Calculated properties

PBE gives Br1 Eu2 O2 in C2/m a formation energy per atom of -2.77 eV atom⁻¹.